Simulation summary

At the hybrid DFT (HSE06) level, monoclinic Ag3CrP2O8 [C2/m] shows an electronic permittivity of 3.71, a refractive index of 1.93, a birefringence of 0.041, a reflectance below the gap of 0.100 and an electronic polarisability of 18.8 Å³ per formula unit.